Computed values

compound; symmetry; system; method; remark; result
Ba₂Au₄AgSi₃; C222; Zn dopant on a Si site (Zn_Si) (5-fold site), 1/9 substitution; r2SCAN; -; "unit-cell parameter a 6.572 Å; b lattice parameter 6.541 Å; lattice parameter c 10.31 Å; mean dopant-site bond length (CN = 5) 2.783 Å; per-atom volume change ΔV/V0 0.857 %"
LiScPb₂O₆; R3; neutral Li vacancy (V_Li), 40 atoms per supercell, pure elements as reference; optB88-vdW; doubtful: it includes the strain energy of another functional's geometry; energy of formation 6.12 eV
(1 1 0) VPtGa surface; I4mm; 7.8 Å thick layer; HSEsol; -; electron work function 4.48 eV
Pd₄Ag₅; I4/mmm; -; r2SCAN; -; "unit-cell parameter a 8.507 Å; lattice parameter c 4.011 Å; theoretical density 11.04 g/cm³; average nearest-neighbor distance ⟨dNN⟩ 2.816 Å; shortest interatomic distance d_min 2.811 Å"
(0 1 0) CdHgZnSe₃ surface; Cm; 10.5 Å thick layer; HSE06; -; theoretical energy band gap 1.82 eV
LaPdSi; I4₁md; Gd dopant on a La site (Gd_La), 25% Gd doping; BEEF-vdW; -; "electronic density of states near the Fermi level (within about 0.4 eV) 0.715 states/eV per atom; spin polarisation of the electronic states near the Fermi level -8.84 %; total spin moment per cell 7.041 μB; highest spin moment of any atom 6.763 μB"
Ag₂In₂SO₃; Pm; -; PBEsol; -; "unit-cell parameter a 5.822 Å; b lattice parameter 3.413 Å; lattice parameter c 6.675 Å"
YIn₃Te₄; R3̄m; neutral In vacancy (V_In) (site 1 of 2), 32 atoms per supercell, pure elements as reference; HSE06; doubtful: it includes the strain energy of another functional's geometry; energy of formation 0.84 eV
(1 1 0) TiW₄ surface; I4/m; 10.0 Å thick layer; r2SCAN+rVV10; -; electronic density of states near the Fermi level (within about 0.2 eV) 0.849 states/eV per atom
Zr2BTe; P63/mmc; (11-20) surface, 9.0 Å film; PBEsol; -; electronic density of states near the Fermi level (within about 0.2 eV) 0.487 states/eV per atom
SrCuTeO₆; P312; neutral native Te interstitial (Teᵢ), 27-atom supercell; r2SCAN+D3(BJ)-ATM; -; "electronic density of states near the Fermi level (within about 0.4 eV) 0.074 states/eV per atom; spin polarisation of the electronic states near the Fermi level -98.30 %; total spin moment per cell 3 μB; highest spin moment of any atom 0.714 μB"
(0 0 1) FePt₂Ni₆ surface; C2/m; 14.4 Å thick layer; r2SCAN; -; net magnetization 0.94 μB per atom
Mg3Cd3S4Te2; Pm; neutral Mg vacancy (site 1 of 3), 24-atom cell, from the pure elements; AM05; doubtful: it includes the strain energy of another functional's geometry; energy of formation 4.39 eV
IrSn₂; Fm3̄m; Ge dopant on a Sn site (Ge_Sn), 6.25% Ge doping; vdW-DF3-opt1; -; electronic density of states near the Fermi level (within about 0.4 eV) 0.455 states/eV per atom
Zr2TaSe6; -; neutral Ta-on-Zr antisite in a sheet, 36-atom cell, from the pure elements; LDA; doubtful: it includes the strain energy of another functional's geometry; energy of formation 2.12 eV
TaRuRhGa; I4̄m2; -; r2SCAN+SOC; -; volume per atom 14.7 Å³/atom